With DFT-r2SCAN, we obtain for antisite nitrogen on the silicon sublattice in β-N4Si3 (net spin 1 μB at charge 0 and 0 μB at charge -1, in a metastable form at charge -1) (remark: from an extrapolated curve; such barriers missed their lab check, and real ones can be far lower) a classical capture barrier from the configuration-coordinate curves (hole capture at charge -1) of 0.48 eV.

With DFT-r2SCAN, we obtain for hafnium-site ruthenium in m-HfO2 (net spin 1 μB at charge -3 and 0 μB at charge -4, in a metastable form at charge -3) (remark: one charge is never the lowest (negative U); the carrier changes its orbital on the way; one vibration describes it poorly; the host also self-traps holes; from an extrapolated curve; such barriers missed their lab check, and real ones can be far lower) a classical capture barrier from the configuration-coordinate curves (hole capture at charge -4) of 1.53 eV.